formula  space group  case  theory  result  measured
monoclinic H2CdO2  -  -  HSE06@PBE  computed lowest direct band-gap energy E_dir 3.314 eV  -
ordered AlAs0.5Sb0.5  P3m1, No. 156  -  WC  volume per atom 26.4 A^3/atom  -
Bi2Te3-type In2Te3  R-3m, No. 166  +2.4% biaxial strain in the (0001) plane  PBE+D3(BJ)  lattice constant a 4.389 Å; cell length c 27.53 Å; crystal density 6.644 g cm⁻³; ⟨d_NN⟩ 2.978 Å; shortest Te–X distance (X in the first shell) 2.934 Å; maximum first-shell bond length around tellurium 3.158 Å  In2Te3 (tetradymite type, R-3m): a = 4.27, c = 29.65 Å (high-pressure phase); unstrained In2Te3 (β, sphalerite, F-43m): density = 5.73 g/cm³
SnGeGaSb3S8  Pm, No. 6  -  PBE+D3(BJ)  density of electronic states g(E) within roughly 0.4 eV on either side of the Fermi level 0.199 states/eV per atom  -